Simulation summary

rev-vdW-DF2 run on the reaction CoH(PF3)4* → Co(PF3)4* + H* on Co/Si-terminated CoSi(100) precovered with 5.1 CH3 per nm², 1.56 nm² cell (remark: the barrier may be too high, as the path starts above the reactants' lowest state) finished: dTS(Co-H), breaking bond = 2.10 Å, transition-state imaginary-mode wavenumber with immobile slab atoms, sign dropped = 46 cm⁻¹, total net Bader charge of the adsorbed species in the TS geometry = -0.60 e, ZPE correction to the forward barrier = -0.13 eV